Computed values

tetragonal AlInAg2Se4 (I-4) by AMSET without the carriers' screening of phonons (r2SCAN's bands fitted to HSE06's, with spin-orbit coupling) => Seebeck coefficient calculated with AMSET at 900 K and an electron concentration of 10¹⁹ cm⁻³ -208 uV/K, intrinsic electron–polar-phonon scattering rate at 900 K 107.5 per ps
HgGaAlSe4 (I-4) by AMSET without the carriers' screening of phonons (r2SCAN's bands fitted to HSE06's, with spin-orbit coupling) => Seebeck coefficient calculated with AMSET at 900 K and an electron concentration of 10¹⁹ cm⁻³ -236 uV/K, intrinsic electron–polar-phonon scattering rate at 900 K 170.7 per ps, relative contribution of polar optical phonons to electron scattering in the pure crystal at 900 K 94 %
tetragonal GaCd2AgTe4 (I-42m) by AMSET without the carriers' screening of phonons (r2SCAN's bands fitted to HSE06's, with spin-orbit coupling) => Seebeck coefficient calculated with AMSET at 900 K and an electron concentration of 10¹⁹ cm⁻³ -175 uV/K, intrinsic electron–polar-phonon scattering rate at 900 K 69.2 per ps, relative contribution of polar optical phonons to electron scattering in the pure crystal at 900 K 90 %
K2Sn2O3 (I213), temperature: 900, bands: hse06, carriers: electrons, doping: 19 by AMSET without the carriers' screening of phonons (r2SCAN's bands fitted to HSE06's, without spin-orbit coupling) => Seebeck coefficient calculated with AMSET at 900 K and an electron concentration of 10¹⁹ cm⁻³ -529 uV/K, AMSET-calculated power factor (PF) at 900 K, maximised over electron concentration 18.0 μW/(cm K²), peak n-type thermoelectric power factor S²σ at 900 K along the most favorable axis, from AMSET 18.0 μW/(cm K²), n-type power factor anisotropy at 900 K (AMSET, best-axis peak over worst-axis value at the same doping) 1.0, maximum figure of merit zT under electron doping at 900 K using an assumed lattice thermal conductivity 0.91